Simulation summary

r2SCAN+rVV10 run on SrGa2Te4 in Cccm, (010) surface, ending in half a plane of Sr over Te, from the bulk band edges finished: electron affinity = 3.42 eV
r2SCAN run on Sr3Ag2Zn9 in Immm, neutral Sr vacancy, site 2a at 0 0 0, Sr-rich finished: unrelaxed formation energy = 2.51 eV, change of net moment = 0.0 μB
r2SCAN+rVV10 with HSE06 band edges run on Bi1 Ga1 In2 S6 in P21/m, v_S, site 2e at 0.01 0.25 0.78, in the growth that favours it most (remark: further charges may be stable) finished: formation energy with Fermi level in mid gap = 1.14 eV
HSE06 run on ordered Cd0.5Zn0.5GeAs2 in I-4, (110) slab, outermost layer CdGeAs2, subsurface As, from the bulk band edges finished: electron affinity = 4.46 eV
r2SCAN with HSE06 band edges run on ordered ZnGeAs0.5P1.5 in C2, Fe_Zn finished: zero phonon line (hole capture at charge -1) = 0.94 eV, relaxation energy (hole capture at charge -1) = 0.14 eV, mean phonon energy (hole capture at charge -1) = 32 meV, lower bound on the Huang Rhys factor (hole capture at charge -1) = 4.4, classical barrier to nonradiative capture (hole capture at charge -1) = 1.17 eV, emission peak if radiative (hole capture at charge -1) = 0.80 eV
r2SCAN on a learned potential's paths run on CoNiSi4 in P4/mmm, Si migration by the interstitial mechanism, path: the easiest finished: migration barrier = 1.36 eV
r2SCAN run on Hf1 O2 in Pca21, v_Hf-F_O associate (remark: F_O–v_Hf can rearrange into a lower defect) finished: transition level above valence band (-1/-3) = 0.84 eV
r2SCAN run on MgO2 in Pa-3, neutral O vacancy, O-rich finished: unrelaxed formation energy = 2.03 eV, change of net moment = 0.0 μB